Calculated properties

Np2PaS6 (space group Immm) by r²SCAN => nearest-neighbour Pa–S distance 2.75 Å, nearest-neighbour Np–S distance 2.83 Å
MnCaRb2Cl6 (space group Fm-3m) by r2SCAN+U+rVV10 => nearest-neighbour Mn–Cl distance 2.51 Å, nearest-neighbour Ca–Cl distance 2.67 Å, nearest-neighbour Rb–Cl distance 3.66 Å
TcAg2O2F4 (space group C2/m) by r²SCAN => nearest-neighbour Tc–O distance 1.77 Å, nearest-neighbour Tc–F distance 1.95 Å, nearest-neighbour Ag–O distance 2.29 Å
MoCr2Si (space group Ama2) by r²SCAN => nearest-neighbour Mo–Cr distance 2.31 Å, d_NN(Cr–Cr) 2.32 Å, nearest-neighbour Cr–Si distance 2.57 Å
Y8Zn2S (space group C2/m) by r²SCAN => nearest-neighbour Y–S distance 2.73 Å, nearest-neighbour Y–Zn distance 2.95 Å
SrCaBiCmO6 (space group P-1) by r²SCAN => nearest-neighbour Bi–O distance 2.10 Å, Cm–O nearest-neighbor distance 2.28 Å, nearest-neighbour Ca–O distance 2.34 Å, nearest-neighbour Sr–O distance 2.49 Å
RaSiP2O8 (space group C2/m) by r²SCAN => nearest-neighbour P–O distance 1.52 Å, nearest-neighbour Si–O distance 1.73 Å, nearest-neighbour Ra–O distance 2.84 Å
CaLa2ScBi4 (space group P2/m) by r2SCAN+rVV10 => nearest-neighbour Sc–Bi distance 3.08 Å, nearest-neighbour Ca–Bi distance 3.19 Å, nearest-neighbour La–Bi distance 3.24 Å
Pd4Hf2ScSi4 (space group Immm) by r²SCAN => nearest-neighbour Pd–Si distance 2.40 Å, nearest-neighbour Hf–Si distance 2.82 Å, nearest-neighbour Sc–Si distance 2.84 Å
Ag2NiLa2 (space group C2/m) by r²SCAN => nearest-neighbour Ni–Ag distance 2.62 Å, nearest-neighbour La–Ni distance 2.89 Å
Ni9FeNb2 (space group P4/mmm) by r²SCAN => nearest-neighbour Fe–Ni distance 2.50 Å, d_NN(Ni–Ni) 2.50 Å, nearest-neighbour Nb–Ni distance 2.53 Å
C8H12CuN6O8 (space group P21/c) by r2SCAN+rVV10 => nearest-neighbour O–H distance 1.00 Å, nearest-neighbour C–H distance 1.08 Å, nearest-neighbour O–N distance 1.25 Å, nearest-neighbour C–N distance 1.32 Å, nearest-neighbour Cu–O distance 1.97 Å
Ti5NbSb2 (space group P-4m2) by r²SCAN => d_NN(Ti–Ti) 2.60 Å, nearest-neighbour Ti–Nb distance 2.61 Å, nearest-neighbour Ti–Sb distance 2.91 Å
AlAu2Sc (space group P63/mmc) by r²SCAN => nearest-neighbour Au–Al distance 2.66 Å, nearest-neighbour Sc–Au distance 2.91 Å
NiSiF6·6H2O (space group R-3) by r2SCAN+U+rVV10 => nearest-neighbour H–O distance 0.97 Å, nearest-neighbour Si–F distance 1.69 Å, nearest-neighbour Ni–O distance 2.05 Å
Pt6MnTa (space group P4/mmm) by r²SCAN => d_NN(Pt–Pt) 2.76 Å, nearest-neighbour Ta–Pt distance 2.76 Å, nearest-neighbour Mn–Pt distance 2.80 Å
Zn3NiY (space group P21/m) by r²SCAN => nearest-neighbour Ni–Zn distance 2.37 Å, nearest-neighbour Y–Ni distance 2.85 Å
C20H12Ag2O4 (space group C2/c) by r2SCAN+rVV10 => nearest-neighbour H–C distance 1.08 Å, nearest-neighbour C–O distance 1.26 Å, d_NN(C–C) 1.39 Å, nearest-neighbour Ag–O distance 2.18 Å
Li2CrAsO7C (space group P21/m) by r2SCAN+U => nearest-neighbour C–O distance 1.25 Å, nearest-neighbour As–O distance 1.67 Å, nearest-neighbour Cr–O distance 1.95 Å, nearest-neighbour Li–O distance 2.00 Å
Ga5NiY (space group P4/mmm) by r²SCAN => nearest-neighbour Ni–Ga distance 2.47 Å, d_NN(Ga–Ga) 2.58 Å, nearest-neighbour Y–Ga distance 2.96 Å
PdNi2B (space group Cmcm) by r²SCAN => nearest-neighbour Ni–B distance 2.03 Å, nearest-neighbour Pd–B distance 2.27 Å
MnZnO2 (space group Pna21) by r2SCAN+U => nearest-neighbour Zn–O distance 1.97 Å, nearest-neighbour Mn–O distance 2.05 Å
Fe2TiO5 (space group Cmc21) by r2SCAN+U => nearest-neighbour Ti–O distance 1.83 Å, nearest-neighbour Fe–O distance 1.90 Å
ZnRh2B (space group Cmcm) by r²SCAN => nearest-neighbour Rh–B distance 2.16 Å, nearest-neighbour Zn–B distance 2.47 Å